First-principles data

Formula & Case & Method & Remark & Result \\
\hline
CH2CHCH2 overlayer on Ir(100) & 1.19 nm² of surface per periodic cell & rev-vdW-DF2 & at best metastable in rev-vdW-DF2; a forced packing, past saturation & adsorbate formation energy averaged over the layer, 5.9 nm⁻², with chemical potentials set by CH4(g) and H2(g) 2.27 eV \\
atomic N adsorbed on the Al/Cu-terminated (001) surface of η2-CuAl (axis setting b < c < a) & 1.23 nm² of surface per periodic cell & r2SCAN+rVV10//rev-vdW-DF2 & not checked against measurements; the surface itself rearranges; may be far too high, as forms that rebuild the surface were set aside & average formation energy per adsorbate with respect to N2 gas, 8.1 adsorbates/nm² -0.89 eV \\
C2H5 adsorbates on θ-CuAl2(101) with Al/Cu termination & 1.41 nm² of surface per periodic cell & RPBE//rev-vdW-DF2 & not checked against measurements & adsorbate formation energy averaged over the layer, 7.1 nm⁻², with chemical potentials set by CH4(g) and H2(g) 2.13 eV \\
Al-terminated D023-ZrAl3(110) slab with adsorbed atomic Cl & 1.47 nm² of surface per periodic cell & r2SCAN+rVV10//rev-vdW-DF2 & not checked against measurements & average formation energy per adsorbate with respect to Cl2 gas, 9.5 adsorbates/nm² -2.40 eV; average formation energy per adsorbate with respect to Cl2 gas, 10.2 adsorbates/nm² -2.36 eV \\
NH2-covered Si/Ti-terminated Ti5Si3(0001) & 1.44 nm² of surface per periodic cell & rev-vdW-DF2 & not checked against measurements & adsorbate formation energy averaged over the layer, 11.1 nm⁻², with chemical potentials set by NH3(g) and H2(g) -0.48 eV \\
CH overlayer on Rh(100) & 1.16 nm² of surface per periodic cell & RPBE//rev-vdW-DF2 & - & adsorbate formation energy averaged over the layer, 10.3 nm⁻², with chemical potentials set by CH4(g) and H2(g) 1.20 eV; adsorbate formation energy averaged over the layer, 12.0 nm⁻², with chemical potentials set by CH4(g) and H2(g) 1.40 eV; adsorbate formation energy averaged over the layer, 13.8 nm⁻², with chemical potentials set by CH4(g) and H2(g) 1.61 eV \\
Al(CH3)-covered Al/Ru-terminated RuAl(110) & 1.01 nm² of surface per periodic cell & optB88-vdW//rev-vdW-DF2 & not checked against measurements; lies above a mixture of thinner and denser layers in rev-vdW-DF2 & average formation energy per adsorbate with respect to solid Al, CH4 gas and H2 gas, 2.0 adsorbates/nm² -1.19 eV; average formation energy per adsorbate with respect to solid Al, CH4 gas and H2 gas, 3.9 adsorbates/nm² -1.27 eV; average formation energy per adsorbate with respect to solid Al, CH4 gas and H2 gas, 5.9 adsorbates/nm² -1.33 eV \\
Pt(111) bearing an acac adlayer & 1.69 nm² cell, acac: acetylacetonate & optB88-vdW//rev-vdW-DF2 & not checked against measurements & adlayer formation energy per adsorbate at 0.6 nm⁻², from CH4(g), H2O(g) and H2(g) 4.68 eV; adlayer formation energy per adsorbate at 1.2 nm⁻², from CH4(g), H2O(g) and H2(g) 4.68 eV; adlayer formation energy per adsorbate at 1.8 nm⁻², from CH4(g), H2O(g) and H2(g) 4.66 eV; adlayer formation energy per adsorbate at 2.4 nm⁻², from CH4(g), H2O(g) and H2(g) 4.68 eV; adlayer formation energy per adsorbate at 3.0 nm⁻², from CH4(g), H2O(g) and H2(g) 4.68 eV; adlayer formation energy per adsorbate at 3.5 nm⁻², from CH4(g), H2O(g) and H2(g) 4.94 eV \\